Calculated properties

Crystal & Case & Functional & d$_{NN}$(N–Sb) at q = -1 [angstrom] & Displacement of N from the lattice site in charge state -1 [angstrom] \\
\hline
tellurantimony (antimony tritelluride) & substitutional N impurity at the Te site, on the 6c site with 3 Sb neighbours at a mean 3.00 Å & DD-RSH-CAM & 2.12 & 1.04 \\